Calculated properties

According to r2SCAN meta-GGA, an O atom (bonded to 1 In and 2 Ga; 3.66 Å from the defect) at interstitial H (charge +1; as a hydroxyl; nearest metals Ga at 2.3 Å, Ga at 2.6 Å, Ga at 2.8 Å, Ga at 2.8 Å and Ga at 2.8 Å) in non-crystalline In-Ga oxide of metal composition In:Ga = 1:5 (remark: not checked against measurements; a learned potential made the glass; without the cell's charged background, about 0.2 eV higher per unit of positive charge; with the core hole its sign may differ) has an initial-state O 1s binding-energy shift (relative to its element's mean in the defect-free film) of 0.55 eV and an initial-state O 1s binding-energy shift (relative to the same atom without the defect) of 0.39 eV.
At the r2SCAN meta-GGA level, Fe_i diffusion in Ta [P42/mnm] shows a Bader charge of Fe (in the lowest state) of -1.41 e, a magnetic moment of Fe (in the lowest state) of 0 μB, a relaxation volume (in the lowest state) of 12.0 Å³ and a shortest Fe-Ta distance (in the lowest state) of 2.17 Å.
At the RPBE//rev-vdW-DF2 level, the reaction Ni(iPr-dad)2* → Ni(iPr-dad)* + iPr-dad* on Ni/Si-terminated NiSi(111) precovered with 3.9 Cl per nm² (1.54 nm² cell, iPr-dad: 1,4-diisopropyl-1,4-diazabutadiene) (remark: includes a transfer of charge that depends on the cell, and is probably overstated; the search may have missed a lower arrangement of the layer; the reactant is unbound in this method, so this means little) shows an activation barrier from the adsorbed reactant of 1.69 eV.
According to DD-r²SCAN, P on C's site next to interstitial H in 4H-SiC [P63mc] (on the hexagonal site of C, net spin 0 μB at charge +2 and 1 μB at charge +1, in a metastable form at charge +2) (remark: one charge is never the lowest (negative U); the pair isn't bound at some charges; from an extrapolated curve; such values missed their lab check) has a relaxation energy (charge +1, from the geometry of charge +2) of 1.82 eV.
According to HSE06 hybrid DFT, the O vacancy in rock-salt MgO (net spin 1 μB at charge +1 and 0 μB at charge 0) has a mass-weighted displacement ΔQ between the charge states (+1/0) of 1.32 amu^½ Å and a largest displacement of an atom between the charge states (+1/0) of 0.09 Å.
According to HSE06 hybrid DFT, vanadium substituting for Zr in monoclinic ZrO2 [P21/c] (charge -2, spin 3/2, about C1 symmetry, nucleus: O with 3 Zr at 2.11 to 2.21 Å and 1 V at 2.21 Å, 2.21 Å from the atom with the most spin) has a net p spin on the atom (in its PAW sphere) of 0.001 electrons.
At the HSE06 hybrid DFT level, P on Si's site next to a vacancy of N in β-Si3N4 [P63/m] (on the N site with 3 Si neighbours at a mean 1.74 Å, net spin 0 μB at charge 0 and 1 μB at charge -1) (remark: one charge is never the lowest (negative U); such values missed their lab check) shows a relaxation energy (charge 0, from the geometry of charge -1) of 1.11 eV, a Huang Rhys factor (charge 0, from the geometry of charge -1) of 20, an effective phonon energy (charge 0, along the 0/-1 configuration coordinate) of 50 meV, a relaxation energy (charge -1, from the geometry of charge 0) of 1.00 eV, a Huang Rhys factor (charge -1, from the geometry of charge 0) of 18 and an effective phonon energy (charge -1, along the 0/-1 configuration coordinate) of 49 meV.
According to r²SCAN ΔSCF on r²SCAN+rVV10 geometries, an N atom (in C2H6N; bonded to 2 C, and to 2 Co of the surface) of the adsorbed product of the step Ti(NMe2)4 → Ti(NMe2)3* + NMe2* on bare Co(0001) (coverage 1.19 per nm²) (remark: not checked against measurements; the product may have lower forms) has a core-level N 1s binding-energy shift (relative to N bonded to 2 C and Ti in gaseous Ti(NMe2)4, after adding the adsorbate-free surface's work function) of 0.15 eV, an initial-state part of the N 1s shift (relative to N bonded to 2 C and Ti in gaseous Ti(NMe2)4, after adding the adsorbate-free surface's work function) of 2.49 eV and a final-state (screening) part of the N 1s shift (relative to N bonded to 2 C and Ti in gaseous Ti(NMe2)4, after adding the adsorbate-free surface's work function) of -2.34 eV.
At the PBE0-D3(BJ)//ωB97X-D3(BJ) level, the gas-phase protolysis MoH2(EtCp)2 + HI → MoH2(EtCp)I + EtCpH (EtCpH: 1-ethylcyclopentadiene) (remark: the same calculation in ωB97M-V missed its lab check on transition metals' reaction enthalpies) shows a reaction enthalpy at 298 K of 126.7 kJ/mol.
According to r²SCAN ΔSCF on r²SCAN+rVV10 geometries, a Cl atom (bonded to Mo; 4.0 Å above the adsorbate-free surface's top heavy atom) of intact adsorbed MoOCl4 on clean m-HfO2(-111) (coverage 0.76 per nm²) (remark: not checked against measurements) has an initial-state part of the Cl 2p3/2 shift (relative to Cl bonded to Mo in gaseous MoOCl4) of -0.84 eV.
According to LAK on r²SCAN geometries, a Ga atom (bonded to 4 O; 3.27 Å from the defect) at an O vacancy with one H 2.8 Å away (charge -1; as H on metal; the missing O was bonded to 4 In; the metals nearest to the vacant site are In at 1.7 Å, In at 2.0 Å, In at 2.2 Å, In at 2.4 Å and Ga at 3.4 Å) in amorphous In-Ga-Zn-O (In:Ga:Zn = 3:2:1) (remark: such values missed their lab check; a learned potential made the glass; it may ionize in a larger cell; metals trap two of the electrons, and in HSE06 such forms are almost never as stable as charge +1) has a quadrupole coupling C_Q of ⁷¹Ga of 11.8 MHz.
At the r2SCAN meta-GGA level, the Co_W substitutional defect at the (114) symmetric [1-10]-tilt grain boundary in C11b WSi2 (substituting on the most open W site, one solute atom per 0.82 nm²) (remark: not checked against measurements) shows a segregation energy from a substitutional site in bulk WSi2 (negative if bound) of -1.25 eV.
At the r2SCAN meta-GGA level, Cu substituting for La in A-type La2O3 (net spin 1 μB at charge -1 and 0 μB at charge -2) (remark: it has rearranged away from the named sites; one vibration describes it poorly; the host also self-traps holes; such barriers missed their lab check, and real ones can be far lower) shows a Marcus capture barrier (hole capture at charge -2) of 0.01 eV.
At the r2SCAN meta-GGA level, an H atom (of a hydroxyl; nearest O at 0.982 and 1.83 Å; its O has In at 2.10 Å (which has 6 O), In at 2.12 Å (6 O)) at interstitial H (charge +1; as a hydroxyl; nearest metals In at 2.5 Å, In at 2.5 Å, In at 2.6 Å, In at 2.9 Å and Ga at 3.0 Å) in non-crystalline In-Ga oxide of metal composition In:Ga = 2:1 (remark: such values missed their lab check, which had only other elements; a learned potential made the glass) shows a quadrupole coupling C_Q of ²H of 0.237 MHz and a field-gradient asymmetry η of 0.07.
According to HSE06-D3(BJ)//r²SCAN+rVV10, the reaction Hf* + 4 F* + 2 HBr(g) → Hf vacancy + HfF2Br2(g) + 2 HF(g) at a top Hf atom (originally bonded to 6 F; already out on the surface, 6.3 Å from its lattice site) on F-covered monoclinic HfO2(-111), 18.3 F atoms/nm² (in a rebuilt form of the surface, 1.31 nm² cell) (remark: r2SCAN+rVV10 missed its lab check on which materials etch; the surface has many rebuilt forms, and lower ones may exist; the surface is metastable, as it has a lower form) has an overall reaction energy per atom removed of 2.68 eV.
According to binary-encounter-Bethe (BEB) theory on G0W0 levels//ωB97X-D3(BJ), gaseous acac (name: the neutral radical of the acetylacetonato ligand) (remark: not checked against measurements) has a total electron-impact ionization cross section at 12 eV of 0.337 Å², a total electron-impact ionization cross section at 15 eV of 1.24 Å², a total electron-impact ionization cross section at 20 eV of 4.19 Å², a total electron-impact ionization cross section at 30 eV of 9.01 Å², a total electron-impact ionization cross section at 50 eV of 13.5 Å² and a total electron-impact ionization cross section at 70 eV of 14.7 Å².
At the PBE0-D3(BJ)/SMD//B3LYP-D4 level, the aqueous oxidation of the SiH2-Si back bond at an edge site of an H-capped Si10 cluster modelling silicon (100), by H2O2 with HCl (3 further explicit waters, etchant at 1 mol/L, its parts already together, one-step oxidation) (remark: this method missed its lab check) shows a Gibbs energy of the reactant complex relative to the separated reactants (25 °C) of 29.0 kJ/mol, a Gibbs energy of the transition state relative to the separated reactants (2 Si-O bonds form, Si-Si breaks, O-O breaks and 2 H transfers, 25 °C) of 127.0 kJ/mol and a Gibbs energy of the product complex relative to the separated reactants (25 °C) of -425.7 kJ/mol.
According to transition-state theory on rev-vdW-DF2//r²SCAN+rVV10, the reaction AlCH3(g) + NH2* → NH(AlH(CH3))* (insertion in a surface bond) at a surface Al atom on H-terminated AlN(0001) apart from the reaction site (H on three top atoms in four, a neighbouring Al bears H, 1.00 nm² cell) (remark: not checked against measurements; a lower path may exist; the path was followed in a higher electronic state; the surface has already gained unpaired spins; the surface rearranged as it relaxed) has a log10 of the rate constant of crossing the barrier in s⁻¹ (from the adsorbed state, 1100 °C) of 11.4, a log10 of the rate constant of crossing the barrier in s⁻¹ (from the adsorbed state, 1350 °C) of 11.7 and a log10 of the rate constant of crossing the barrier in s⁻¹ (from the adsorbed state, 1600 °C) of 11.9.
According to r²SCAN on PBEsol geometries, ruthenium atoms randomly occupying copper lattice sites in CuAl2 [I4/mcm] (6.2 per 100 lattice sites, or 19% of the Cu sites) has a density of states at the Fermi level of 0.36 states/(eV atom).
At the transition-state theory with Eckart tunneling on PW6B95-D3(BJ)//ωB97X-D3(BJ) level, the gas-phase ligand exchange Ti(CH3)2Cp2 + AlCl3 → Ti(CH3)2CpCl + AlCpCl2 (remark: not checked against measurements; a lower saddle may exist) shows a log10 of the rate constant in cm³ molecule⁻¹ s⁻¹ (100 °C, high-pressure limit) of -18.9, a log10 of the rate constant in cm³ molecule⁻¹ s⁻¹ (200 °C, high-pressure limit) of -18.0, a log10 of the rate constant in cm³ molecule⁻¹ s⁻¹ (300 °C, high-pressure limit) of -17.5 and a log10 of the rate constant in cm³ molecule⁻¹ s⁻¹ (400 °C, high-pressure limit) of -17.1.
At the rev-vdW-DF2 level, Si2H6 adsorbed on Ru/Si-terminated CsCl-type RuSi(110) precovered with 2.1 tmm per nm² (0.97 nm² cell, tmm: trimethylenemethane) (remark: this method missed its lab check on clean surfaces; an adsorbate has partly split; it may split as it lands) shows an adsorption energy (negative if bound) of -2.66 eV and a change in adsorption energy from the clean surface (positive if weaker) of 0.18 eV.
At the HSE06 on r²SCAN geometries level, an H atom (neighbours Zn at 1.63 Å (which has 3 O), Zn at 1.68 Å (4 O); nearest O at 2.49 and 2.75 Å) at an O vacancy holding two H (charge 0; as two H on metals; the missing O was bonded to 4 Zn; nearest metals Zn at 1.9 Å, Zn at 1.9 Å, Zn at 2.3 Å, Zn at 2.4 Å and Zn at 3.1 Å) in non-crystalline In-Zn oxide of metal composition In:Zn = 1:5 (remark: such values missed their lab check, which had only other elements; a learned potential made the glass) shows a quadrupole coupling C_Q of ²H of 0.093 MHz and a field-gradient asymmetry η of 0.09.
At the HISS level, Pd substituting for In in zinc-blende InP (net spin 2 μB at charge -1 and 1 μB at charge -2) (remark: the spin is unsure) shows a mass-weighted displacement ΔQ between the charge states (-1/-2) of 2.69 amu^½ Å and a largest displacement of an atom between the charge states (-1/-2) of 0.10 Å.
According to r²SCAN+rVV10, the band of the skeletal bend at C bonded to three C and Hf (mixed with the motion of the slab's own bonds; the lower in wavenumber of 2 such; 2 modes per cell) at the reacting site after the step Si-H* + Hf(MeCp)2Me(OMe) → Si-Hf(MeCp)2(OMe)* + CH4 on H–Si(100)(2×1) with one Si–H bond per dimer atom (1.2 nm² cell) (remark: the product may have lower forms; less sure, as it couples to atoms that were held) has a share of the named motion in the band of 36 %.